Simulation summary

compound & space group & case & functional & remark & result \\
\hline
HfTi4Se10 & P-3m1 & +1.5% uniaxial strain along [1-100], other dimensions held & optB88-vdW & - & density of states within about 0.4 eV of the Fermi level 0.283 states/eV per atom \\
ZrSi & Cmmm & started as Cmmm & DFT (PBEsol) & - & density of states within about 0.4 eV of the Fermi level 0.516 states/eV per atom \\
CrRe$_2$O$_9$ & P4/mmm & - & WC & - & density of states within about 0.4 eV of the Fermi level 0.235 states/eV per atom \\
RuCuAl$_2$ & Amm2 & -1% (001) biaxial strain & DFT (PBE) & - & density of states within about 0.4 eV of the Fermi level 0.333 states/eV per atom \\
Nb$_2$MoN$_3$ & P$\bar{6}$m2 & [1$\bar{1}$00] axis strained uniaxially by -1.5% & DFT (r2SCAN) & - & density of states within about 0.4 eV of the Fermi level 0.344 states/eV per atom; energy relative to the unstrained cell 4.013 meV/atom; uniaxial stress, positive in tension -7.971 GPa \\
WTa$_3$SeTe$_7$ & Pm & - & r2SCAN+rVV10 & - & density of states within about 0.4 eV of the Fermi level 0.495 states/eV per atom \\
TaPt$_3$Se$_8$ & P2/m & +3.6% equibiaxial strain in (100), other strain components zero & DFT (r2SCAN) & doubtful: the average over energy may be far from the value at the Fermi level itself, and can even change the other way & density of states within about 0.4 eV of the Fermi level 0.348 states/eV per atom \\
HfZrCrN3 & P3m1 & - & DFT (r2SCAN) & - & density of states within about 0.4 eV of the Fermi level 0.292 states/eV per atom; largest spin moment on one atom 2.581 μB \\
Be12Pt & I4/mmm & +0.75% uniaxial strain along [001] & DFT (PBEsol) & - & density of states within about 0.4 eV of the Fermi level 0.151 states/eV per atom \\
La2Ni8AlGa & P-6m2 & +6.75% shear strain between [1-100] and [0001] & DFT (PBEsol) & - & density of states within about 0.4 eV of the Fermi level 0.682 states/eV per atom; energy relative to the unstrained cell 12.87 meV/atom; shear stress 4.184 GPa \\
Fe9PtPd2 & P4/mmm & - & rev-vdW-DF2 & - & density of states within about 0.4 eV of the Fermi level 1.199 states/eV per atom; spin polarisation near the Fermi level -43.72 %; largest spin moment on one atom 2.665 μB \\
NbSeTe & P$\bar{6}$m2 & P$\bar{6}$m2 ordering, 30% unlike pairs & r2SCAN+rVV10 & doubtful & density of states within about 0.4 eV of the Fermi level 0.787 states/eV per atom \\
NbZrWN3 & I4mm & - & optB88-vdW & - & density of states within about 0.4 eV of the Fermi level 0.496 states/eV per atom \\
HfCd$_2$ & P6$_3$/mmc & - & DFT (PBE) & - & density of states within about 0.4 eV of the Fermi level 0.954 states/eV per atom \\
Ti$_4$CoAl$_7$ & Imm2 & - & DFT (LDA) & - & density of states within about 0.4 eV of the Fermi level 0.629 states/eV per atom \\
Co3CdN & Pm-3m & no spin & DFT (PBE) & - & density of states within about 0.4 eV of the Fermi level 1.322 states/eV per atom \\